Computed values

* Cs$_{2}$CuSe$_{2}$O$_{6}$ [C2/m]: DFT-r2SCAN volume 21.4 Å³/atom
* InIrMg$_{4}$ [C2/c]: DFT-r2SCAN states at the Fermi level per eV per atom of its element (Ir 5d) 0.46, states at the Fermi level per eV per atom of its element (In 5s) 0.048, states at the Fermi level per eV per atom of its element (In 5p) 0.60
* UTl$_{4}$Te$_{5}$ [I4/m]: r2SCAN+rVV10 nearest neighbours (U–Te) 3.06 Å, nearest neighbours (Tl–Te) 3.13 Å
* Sn$_{2}$Ti$_{6}$N [P$\bar{3}$m1]: DFT-r2SCAN resistivity times mean free path along worst axis 47.9 ×10⁻¹⁶ Ω m²
* SnInNb$_{4}$C$_{2}$ [P$\bar{6}$m2]: DFT-r2SCAN unscreened plasma energy of free electrons 4.56 eV, least unscreened plasma energy over polarisations 2.23 eV, lowest plasmon 17.62 eV, sunlight absorbed by an opaque piece 44 %, daylight through a 10 nm film 26 %, width of hyperbolic range 0.00 eV
* Ga$_{4}$AuPd$_{3}$Sr$_{2}$ [P$\bar{4}$m2]: DFT-r2SCAN energy of formation -0.71 eV/atom
* Cu$_{2}$Li$_{2}$NaO$_{4}$ [C2/m]: DFT-HSE06 sizes of the largest moments within atomic spheres (Cu) 0.71 μB
* EuRu2As2 [I4/mmm]: DFT-r2SCAN site moments (Eu) 6.82 μB, site moments (Ru) -0.03 μB
* NbS$_{4}$I [C2/c]: r2SCAN+rVV10 nearest neighbours (S–S) 2.08 Å, nearest neighbours (Nb–S) 2.50 Å, nearest neighbours (I–I) 3.13 Å
* AmRb$_{6}$O$_{6}$ [R$\bar{3}$]: DFT-r2SCAN energy above hull 0.0 meV/atom, cohesive energy 3.56 eV/atom, density 5.06 g/cm³, formation energy with spin-orbit coupling -1.789 eV/atom
* NpPb$_{2}$TlCl$_{8}$ [P2/m]: r2SCAN+U nearest neighbours (Np–Cl) 2.75 Å, nearest neighbours (Pb–Cl) 2.82 Å, nearest neighbours (Tl–Cl) 3.12 Å
* Ru$_{5}$Ta$_{3}$ [Cmmm]: DFT-r2SCAN colour CIELAB (L*) 79, colour CIELAB (a*) -1, colour CIELAB (b*) -3, colour CIELAB (C*) 3
* Eu$_{3}$VO$_{8}$H$_{3}$ [P2$_{1}$/m]: DFT-r2SCAN nearest neighbours (O–H) 0.96 Å, nearest neighbours (V–O) 1.68 Å, nearest neighbours (Eu–O) 2.33 Å
* GaIr$_{2}$Mg$_{2}$ [P4/mbm]: DFT-r2SCAN bulk modulus 133 GPa
* OsAmBa$_{2}$O$_{6}$ [Fm$\bar{3}$m]: DFT-r2SCAN electrons per atom (filled shells, Os 5d) 5.3, band centre from the Fermi level (filled shells, Os 5d) -4.70 eV, electrons per atom (filled shells, O 2p) 4.9, band centre from the Fermi level (filled shells, O 2p) -4.24 eV
* Pt$_{4}$Zr [Imma]: DFT-r2SCAN resistivity times mean free path along worst axis 22.7 ×10⁻¹⁶ Ω m²